Simulation summary

tetragonal BaCrSb2 (space group No. 139) (at 2 GPa) was studied in LAK, where its magnetic moment equals 0.00 μ_B/atom.
B2 CoAl (on the lattice of CoFe) was studied in DFT (LDA), where its magnetic moment equals 0.00 μ_B/atom.
tetragonal Fe2Pt2Cu3 (space group No. 139) was studied in DFT-PBEsol, where its magnetic moment equals 0.88 μ_B/atom.
cubic BaSrMgReO6 (space group No. 216) (-1.5% uniaxial strain along [001]) was studied in DFT-PBE, where its magnetic moment equals 0.10 μ_B/atom.